First-principles data

## gas-phase formation of VO(SiH3)Cl2 and HCl from VOCl3 and SiH4 by silylation
PBE0-D3(BJ)//ωB97X-D3(BJ) results
remark: not checked against measurements; a species has a lower, rearranged form
ΔrH(298 K): 98.4 kJ mol⁻¹

## gas-phase reaction Ti(C5Me5)(OMe)3 + H2 → Ti(C5Me5)H(OMe)2 + MeOH
ωB97M(2)//PBE0-D3(BJ) results
remark: not checked against measurements
ΔH_rxn at 298 K: 119.8 kJ mol⁻¹